Q: What does LDA give for tetragonal Y2O2BrI in P4mm?
A: The computed band gap is 3.36 eV.

Q: What does PET-MAD-S 1.6 (machine-learned potential) give for tetragonal Sc2HfGa in P4/mmm?
A: The bulk modulus is 76 GPa.

Q: What does PBEsol give for orthorhombic AuSn in Pnma?
A: The computed band gap is 0.00 eV.
In experiments on AuSn (B8_1, P63/mmc), the band gap is 0 eV (a metal, no gap).

Q: What does MACE-MPA-0+D3(BJ) (machine-learned potential) give for Cl_Se in monoclinic BaAg2SiSe2Te2 in C2 (1 in 8)?
A: The substitution energy is -0.44 eV.

Task: estimate the PBEsol result for Al_Cu in orthorhombic Sr2CuF6 in Cmce (1 in 4).
Answer: mean distance from the doped site to its 4 nearest neighbours 1.811 Å and change in volume per atom -1.218 %

Task: estimate the HSE06 result for monoclinic MnTiVS4 in Cm.
Answer: density of states within about 0.2 eV of the Fermi level 0.116 states/eV per atom, spin polarisation near the Fermi level 28.93 % and largest spin moment on one atom 1.998 μB

Q: What does LDA give for Ni_Au (14-fold site) in orthorhombic Mg2Au3Ag3 in Immm (1 in 12)?
A: The density of states within about 0.4 eV of the Fermi level is 0.302 states/eV per atom.

Q: What does HSE06 give for stannite Cu2ZnGeS4?
A: The lattice constant a is 5.308 Å and the lattice constant c is 10.73 Å.
In experiments on it, a = 5.342 Å (reported as stannite, Cu/Zn disorder likely, X-ray diffraction).